Calculated properties

## NaPdH2 in P4/mmm, No. 123
r²SCAN results
electrons per atom (filled shells, Pd 4d): 9.4
band centre from the Fermi level (filled shells, Pd 4d): -3.02 eV
electrons per atom (filled shells, H 1s): 1.3
band centre from the Fermi level (filled shells, H 1s): -5.54 eV

## Sc6Mg2N in Fm-3m, No. 225
r²SCAN results
electrons per atom (filled shells, Sc 3d): 1.9
band centre from the Fermi level (filled shells, Sc 3d): -1.10 eV
electrons per atom (filled shells, N 2p): 4.3
band centre from the Fermi level (filled shells, N 2p): -4.69 eV

## C24H24FeN6O2S2 in P-1, No. 2
r2SCAN+rVV10 results
electrons per atom (filled shells, N 2p): 3.4
band centre from the valence band top (filled shells, N 2p): -5.65 eV
electrons per atom (filled shells, H 1s): 0.6
band centre from the valence band top (filled shells, H 1s): -7.44 eV
electrons per atom (filled shells, Fe 3d): 6.1
band centre from the valence band top (filled shells, Fe 3d): -3.20 eV

## NiRh5S8 in F-43m
r²SCAN results
electrons per atom (filled shells, Ni 3d): 8.7
band centre from the Fermi level (filled shells, Ni 3d): -1.85 eV
electrons per atom (filled shells, Rh 4d): 7.9
band centre from the Fermi level (filled shells, Rh 4d): -3.06 eV
electrons per atom (filled shells, S 3p): 4.4
band centre from the Fermi level (filled shells, S 3p): -4.55 eV

## SrAuZn2Sn in I4mm
r²SCAN results
electrons per atom (filled shells, Sn 5p): 3.9
band centre from the Fermi level (filled shells, Sn 5p): -2.44 eV

## Mg2Pt4Al3 in Cmce, No. 64
r²SCAN results
electrons per atom (filled shells, Pt 5d): 9.2
band centre from the Fermi level (filled shells, Pt 5d): -3.83 eV
electrons per atom (filled shells, Al 3p): 2.4
band centre from the Fermi level (filled shells, Al 3p): -4.17 eV

## LaCu3Co4O12 in Im-3, No. 204
r2SCAN+U results
electrons per atom (filled shells, La 5d): 1.2
band centre from the valence band top (filled shells, La 5d): -3.48 eV
electrons per atom (filled shells, La 4f): 0.2
band centre from the valence band top (filled shells, La 4f): -2.16 eV
electrons per atom (filled shells, Cu 3d): 9.1
band centre from the valence band top (filled shells, Cu 3d): -3.97 eV

## ScPd4Cu in Cmmm
r²SCAN results
electrons per atom (filled shells, Sc 3d): 1.7
band centre from the Fermi level (filled shells, Sc 3d): -2.95 eV
electrons per atom (filled shells, Pd 4d): 9.4
band centre from the Fermi level (filled shells, Pd 4d): -2.83 eV
electrons per atom (filled shells, Cu 3d): 9.7
band centre from the Fermi level (filled shells, Cu 3d): -2.68 eV